First-principles data

Q: What does r2SCAN+rVV10 give for ordered SrSe0.75S0.25 (#166) (T = 600 K)?
A: The phonon thermal conductivity (κ_ph) is 4.1 W/(m K), the isotopically pure κ_ph is 4.1 W/(m K), the phonon thermal conductivity for a grain size of 100 nm is 3.2 W/(m K), the lattice thermal diffusivity is 2.9 mm²/s, the constant-volume volumetric heat capacity ρc_v is 1.39 MJ/(m³ K) and the mode-heat-capacity-weighted average anharmonic linewidth as a percentage of frequency is 2.2.